crystal; space group; method; remark; enthalpy of mixing ΔH_mix from the Pm3̄m end members LaPb₃ and LaSn₃ [meV/atom]
LaSn₂Pb; P4/mmm; WC; doubtful: it includes the strain energy of another functional's geometry; 7.528
LaSnPb₂; P4/mmm; GGA-PBEsol; doubtful: it includes the strain energy of another functional's geometry; 7.336